First-principles data

Crystal, Space group, System, Functional, Remark, net spin magnetic moment per cell [μB], Largest single-site spin moment (m_max) [μB]
PdCuGaO4, Imma, "neutral Cu vacancy (V_Cu), 28-atom simulation cell", r2SCAN+D3(BJ)-ATM, -, 1, 0.377
chalcopyrite ZnSnP2, I-42d, "Si replacing P (Si_P), on 1 of 16 sublattice sites", r²SCAN, doubtful, 0.185, 0.047
CaMo2O4, Imma, "W replacing Mo (W_Mo), on 1 of 8 sublattice sites", LDA+U, -, 0.088, 1.522
In4Al3P6As, R3m, "Ge substituting for In (site 1 of 4), 1 in 12", GGA-PBEsol, doubtful, 0.260, 0.035
kieserite-type H2MnSeO5, -, "neutral H vacancy (V_H), 36-atom simulation cell", TASK, not the ground state, 19, 4.638
CsRbAuP, Amm2, "Ge replacing P (Ge_P) (6-fold site), on 1 of 8 sublattice sites", r2SCAN+D3(BJ), -, 1, 0.248
CoAl2TeO8, Cmmm, "neutral O vacancy (next to 2 Al and 1 Te), 24-atom cell", r²SCAN, doubtful, 7.999, 3.032
MnBi2GeS6, R3, "neutral S vacancy (V_S) (2-fold site), 30-atom simulation cell", rMS-RPBEl, "not the ground state; doubtful: the cells may differ in a second way, such as a distortion that only some of them made, so their differences needn't come from the stated change", 13, 4.260